Simulation summary

At the DFT-LDA level, Zr₂GeSiO₈ (#12) shows a volume of 10.5 Å3/atom.
According to DFT (PBE), SnSi₇C₈ (#156) (+1.5% uniaxial strain along [11-20]) has a mean strain normal to the load axis of -0.228 %.
At the DFT (PBEsol) level, Hf₂SSe₂Te (#156) (-2.4% biaxial strain in the (0001) plane) shows a density of states N(E) averaged over approximately EF ± 0.2 eV of 0.245 states/eV per atom.
At the r2SCAN meta-GGA level, Pb₂TlIr₂ (#164) (+2.4% uniaxial strain along [0001]) (remark: doubtful: it includes the strain energy of another functional's geometry) shows a strain energy Es of 1.938 meV per atom.